Simulation summary

cubic Co1 Ga1 Li1 Ta1 (F-43m, #216)
functional: r²SCAN + spin-orbit coupling
VB spin splitting: 160 meV
spin splitting Δ_CB: 0.00 meV
conduction-band spin-splitting coefficient α: 0.07 eV Å

triclinic C12H20AuF6N4Sb (P-1, #2)
functional: r²SCAN + spin-orbit coupling
VB spin splitting: 0.00 meV
VB spin-splitting coefficient α: 0.00 eV Å
spin splitting Δ_CB: 0.00 meV
conduction-band spin-splitting coefficient α: 0.00 eV Å

orthorhombic K2SnF6·H2O (Fddd, #70)
functional: r²SCAN + spin-orbit coupling
VB spin splitting: 0.00 meV
VB spin-splitting coefficient α: 0.00 eV Å
spin splitting Δ_CB: 0.00 meV
conduction-band spin-splitting coefficient α: 0.00 eV Å

tetragonal Ag1 Br4 K1 Li2 (I-42m, #121)
functional: r²SCAN + spin-orbit coupling
VB spin splitting: 0.00 meV
spin splitting Δ_CB: 0.00 meV

tetragonal Bi1 Co2 Ga1 Nb2 (I-42d, #122)
functional: r²SCAN + spin-orbit coupling
VB spin splitting: 0.00 meV
spin splitting Δ_CB: 0.00 meV
conduction-band spin-splitting coefficient α: 0.11 eV Å

Li3AsO4·8H2O (P1)
functional: r²SCAN + spin-orbit coupling
VB spin splitting: 0.00 meV
spin splitting Δ_CB: 0.00 meV

rhombohedral Ge1 K1 Sb1 (R3m, #160)
functional: r²SCAN + spin-orbit coupling
VB spin splitting: 83 meV
VB spin-splitting coefficient α: 1.2 eV Å
spin splitting Δ_CB: 13 meV

tetragonal Br2 Cl4 Rb2 Ti1 (I4/mmm, #139)
functional: r²SCAN + spin-orbit coupling
VB spin splitting: 0.00 meV
VB spin-splitting coefficient α: 0.00 eV Å
spin splitting Δ_CB: 0.00 meV
conduction-band spin-splitting coefficient α: 0.00 eV Å